First-principles data

At the TASK level, Zn4SeS3Br4 (space group P1) shows a CBM effective mass of 0.77 m_0.
At the DFT-r2SCAN level, In5P4Sb (space group I-4m2) shows a CBM effective mass of 0.05 m_0.
According to DFT-r2SCAN, CsIrO2 (space group R-3m) has a CBM effective mass of 0.87 m_0.
At the TASK level, Sc2TeSeH2 (space group P-6m2) shows a CBM effective mass of 0.36 m_0.